crystal & symmetry & system & functional & remark & result \\
\hline
BaSF & C2/m & - & WC & - & mean electron mass 1.58 m_e \\
Zr$_2$GeSbTe$_2$ & P$\bar{4}$m2 & - & MS-PBEl & doubtful: it includes the strain energy of another functional's geometry & energy of formation -0.80 eV/atom \\
C10H12As2O8S2 & P-1 & - & r2SCAN+D3(BJ) & - & mean electron mass 1.42 m_e \\
Mg$_5$PdIn$_2$ & I4/mmm & +1% equibiaxial strain in (001), other strain components zero & DFT (PBEsol) & doubtful & density of states within about 0.2 eV of the Fermi level 0.336 states/eV per atom \\
VHf$_3$S$_4$Te$_4$ & P3m1 & [11$\bar{2}$0], [0001] shear strain component = +2.4% & rVV10 & - & density of states within about 0.4 eV of the Fermi level 0.417 states/eV per atom; spin polarisation near the Fermi level 35.42 %; largest spin moment on one atom 1.384 μB; energy relative to the unstrained cell 0.328 meV/atom; shear stress 0.163 GPa \\
FeCoAl$_2$ & P4/mmm & P4/mmm ordering, 67% unlike pairs & MACE-MPA-0 (machine-learned potential) & - & volume 11.6 Å³/atom \\
Pb$_3$Ti$_2$SnO$_9$ & Cm & - & DFT (r2SCAN) & - & lattice constant a 9.977 Å; lattice constant b 5.629 Å; lattice constant c 6.944 Å; density 8.347 g/cm³; mean distance to the nearest neighbour 2.032 Å; β of the conventional cell 91.19 ° \\
Cu$_2$ZnIn$_2$S$_5$ & Cm & - & WC & doubtful: it includes the strain energy of another functional's geometry & energy of formation -0.54 eV/atom \\
Zr2TiPtS8 & P2/m & +3.6% uniaxial strain along [010], other dimensions held & HSE06+D3 & - & calculated smallest direct gap 1.477 eV; energy relative to the unstrained cell 11.99 meV/atom; uniaxial stress, positive in tension 5.094 GPa \\
BaSiCl$_6$ & Fm$\bar{3}$m & - & DFT (PBEsol) & without LO-TO splitting & top optical phonon 386 cm-1 \\
In2Ga2Te3S & Cmmm & - & DFT (LDA) & - & calculated band gap 0.00 eV \\
LiScPdGe & P4/nmm & - & mBEEF & doubtful: it includes the strain energy of another functional's geometry & energy relative to the F-43m order 271.4 meV/atom \\
Hf$_3$SiC & Cmcm & -2.4% equibiaxial strain in (001) & DFT (r2SCAN) & - & calculated band gap 0.00 eV \\
Fr$_3$YLu$_2$S$_6$ & C2/m & under 2 GPa pressure & DFT (PBEsol) & - & volume 26.8 Å³/atom \\
Ga$_2$S$_2$Se & R$\bar{3}$m & cell parameters taken from Sc$_2$S$_2$Se & r2SCAN+D3(BJ) & - & mean distance to the nearest neighbour 2.499 Å; mean distance from the Ga site to its 3 nearest neighbours 2.418 Å \\
vanadium carbide & P$\bar{6}$m2 & - & DFT (r2SCAN) & - & net moment 0.41 μB/atom \\
Mn3Bi & Cmcm & - & DFT (r2SCAN) & - & net moment 3.00 μB/atom \\
CoNi2InSb & P3m1 & - & DFT (r2SCAN) & - & density 8.978 g/cm³; mean distance to the nearest neighbour 2.478 Å; lattice constant a 4.116 Å; lattice constant c 5.205 Å; mean distance from the Co site to its 11 nearest neighbours 2.666 Å \\
nickeline (nickel arsenide) & - & - & DFT (LDA) & - & lowest optical phonon at the zone centre (negative if imaginary) 120.1 cm⁻¹ \\
ordered AlP$_{0.875}$As$_{0.125}$ & Fmm2 & - & GFN1-xTB (tight binding) & - & volume 21.5 Å³/atom \\
SbS$_2$ & C2/m & - & HSE06+D3 & - & mean electron mass 0.34 m_e \\
Ta$_5$W$_3$ & P4/mmm & uniaxial strain ∥ [001]: -0.8% & EAM (force field) & - & volume 17.0 Å³/atom \\
Sc$_2$GeSe$_4$ & P1 & P1 ordering, 50% unlike pairs & PET-OMat-S (machine-learned potential) & - & energy of formation -1.24 eV/atom \\
ordered MgAs$_{0.5}$P$_{3.5}$ & P1 & under uniaxial strain of -3% in the [001] direction, other dimensions fixed & hybrid DFT (HSE06) & - & calculated band gap 0.93 eV \\